## the reaction Ir(MeCp)(chd)* + H* → Ir(chd)* + MeCpH* on Ir(211), MeCpH: 1-methylcyclopentadiene, chd: 1,3-cyclohexadiene
rev-vdW-DF2 results
remark: the saddle is only one stage's, and another may be higher; DFT didn't follow the whole path
d$_{TS}$(Ir-C), breaking bond: 2.14 Å
transition-state C–H distance for the bond being formed: 1.48 Å
imaginary frequency of the transition state (magnitude, rigid slab): 745 1/cm
net Bader charge of the adsorbate at the transition state: 0.10 e
ZPE correction to E$_{a}$,fwd: 0.04 eV